According to rSCAN, the (110) surface of zinc-blende GaP (F-43m) (15.4 Å film) (remark: doubtful: it includes the strain energy of another functional's geometry) has a surface energy σ of 0.91 J m⁻². In the lab, it shows a surface energy of 1.9 J/m² (zinc-blende, (110) face).